Within r2SCAN+U, trigonal MnO₆SeSr (space group P312, trigonal) is found to have a Sr RMS displacement per axis at 0 K of 0.040 Å, a Mn RMS displacement per axis at 0 K of 0.035 Å, a Se RMS displacement per axis at 0 K of 0.032 Å and an O RMS displacement per axis at 0 K of 0.054 Å. Within r2SCAN + spin-orbit coupling, PbSnS3 (space group Pnma) (remark: The undoped crystal's own electrons and holes change the coefficient by 10 μV/K or more up to 10¹⁸ per cm³ at 900 K, and the second set's often at heavier doping and lower temperature too. Those values hang on the gap, and on giving electrons and holes the same relaxation time. r2SCAN usually makes a gap too narrow. HSE06 gives these bands a gap of 1.56 eV) is found to have an undoped Seebeck coefficient α at 600 K (scattering rate ∝ DOS) of 198 uV/K and an undoped Seebeck coefficient α at 900 K (scattering rate ∝ DOS) of 169 uV/K. tetragonal O₈SiZr₃ (space group I4̄2m, tetragonal) was studied in r2SCAN meta-GGA, where its ordinary refractive index equals 2.172 and its index of refraction for c-polarized light equals 2.102. hexagonal GaIrTi (space group P6̄2m, hexagonal) was studied in PBEsol + spin-orbit coupling, where its Drude plasma energy equals 1.6 eV, its root-mean-square Fermi velocity equals 0.21 ×10⁶ m/s, its logarithmic average phonon frequency ω_log equals 17 meV, its root-mean-square phonon energy ħω_2 weighted by electron–phonon coupling equals 21 meV, its electron-phonon coupling constant λ times mean square phonon energy equals 87 meV² and its phonon energy at which the cumulative electron-phonon coupling λ(ω) reaches half its total equals 18 meV. Within HSE06 hybrid DFT, the Ca 2p3/2 core level of CaFe2Si2 (space group I4/mmm) is found to have a core-level binding energy referenced to the Fermi level of 344.13 eV. Within r2SCAN meta-GGA, BaAs2O6 (space group P63/mcm) (at 300 K) is found to have a cutoff frequency for 50% of the phonon heat transport of 88 cm^-1 and a cutoff frequency for 90% of the phonon heat transport of 314 cm^-1. Within r2SCAN+rVV10, hexagonal CsS₄TlY₂ (space group P6̄m2, hexagonal) (at T = 300 K) is found to have a median group velocity of heat-carrying phonons along the direction of lowest thermal conductivity of 2.2 km/s and a median lifetime of heat-carrying phonons along the direction of lowest thermal conductivity of 34 ps. Within r2SCAN meta-GGA, tetragonal Cr₅Ga₂Ti (space group P4̄m2, tetragonal) (at T = 300 K) is found to have a cutoff frequency for 50% of the phonon heat transport of 113 cm^-1 and a cutoff frequency for 90% of the phonon heat transport of 203 cm^-1.